Calculated properties

SnGe2SiSe8 (P-4)
functional: DFT-LDA
lowest photon energy hν with α ≥ 10 μm⁻¹: 1.820 eV
589 nm reflectivity: 38.39 %
refractive index at a wavelength of 589 nm: 3.866
optical extinction coefficient at a wavelength of 589 nm: 1.193
refractive index at a wavelength of 193 nm: 1.679
optical extinction coefficient at a wavelength of 193 nm: 2.205

SnGe4C (Cm), -1% uniaxial strain along [001]
functional: hybrid DFT (HSE06)
electronic DOS in a window of about ±0.2 eV centered on the Fermi energy: 0.061 states/eV per atom

tetragonal LiHg2TlO4 (lithium mercury thallium oxide) (I-42m)
functional: hybrid DFT (HSE06)
ΔEf: -0.62 eV/atom

Cs2TeCl4Br2 (I4/mmm)
functional: DD-RSH-CAM
calculated Eg (direct): 4.577 eV

monoclinic Sn8TeSe7 (Cm), fixed Sn8TeS7 cell
functional: hybrid DFT (HSE06)
calculated Eg (direct): 0.882 eV

Sn2S3Se (C2/m), +2% biaxial strain in the (001) plane
functional: CHGNet 0.3.0+D3(BJ) (machine-learned potential)
cell volume per atom: 23.3 Å3/atom

tetragonal Ge2Si (I4/mmm), initial structure: I4/mmm
functional: hybrid DFT (HSE06)
calculated bandgap: 0.00 eV

cubic Pd-In compound Pd3In7 (Im-3m)
functional: DFT (r2SCAN)
length of lattice vector a: 9.515 angstrom
D_calc: 8.659 g/cc
mean distance to the closest neighbouring atom: 2.793 angstrom
observed: a = 9.428 Å (Ru3Sn7 type, grown from In flux, powder XRD)

Ni8Cd (I4/mmm)
functional: DFT (r2SCAN)
electronic DOS in a window of about ±0.2 eV centered on the Fermi energy: 1.283 states/eV per atom
spin polarization around the Fermi energy: -75.13 %
Voigt–Reuss–Hill shear modulus: 81.81 GPa
Young's modulus E in the Hill approximation: 214.1 GPa
stiffness matrix element C11: 303.4 GPa
stiffness matrix element C12: 98.92 GPa

tetragonal Pt-Fe-Ni compound PtFe6Ni7 (P4/mmm), P = 1.5 GPa
functional: DFT (PBEsol)
net magnetization: 1.43 μB per atom

trigonal Sr2MgS3 (strontium magnesium sulfide) (P-3m1)
functional: DFT (r2SCAN)
cell volume per atom: 24.0 Å3/atom

monoclinic In4GaAlAs6 (indium gallium aluminum arsenide) (Cm)
functional: DFT (r2SCAN)
hole eff. mass (directional harmonic avg.): 0.083 m_e